Ir (Fm$\bar{3}$m), interstitial N paired with Cu substituting for Ir, supercell size: 108 sites / r2SCAN / Cu–N interatomic distance (most energetically favourable geometry identified): 1.83 Å